Calculated properties

NiCo5 (P-62m, #189) by r²SCAN+rVV10 -> volume 10.5 Å³/atom
WZnSr2O6 (I4/m, #87), scandium substituting for strontium, 1/6 substitution by AM05 -> net spin moment of the cell 0.997 μB, largest spin moment on one atom 0.247 μB
L12 Pd3Fe, gold substituting for palladium, 1/24 substitution by DFT-LDA -> density of states within about 0.4 eV of the Fermi level 1.159 states/eV per atom, spin polarisation near the Fermi level -55.49 %, largest spin moment on one atom 3.114 μB
SnIrZr (Pnma, #62) by r2SCAN meta-GGA -> computed band gap 0.00 eV